1. Rh5W4Zn (space group P4/mmm, no. 123), (110) facet, 7.8 Å thick film: r2SCAN meta-GGA work function 4.72 eV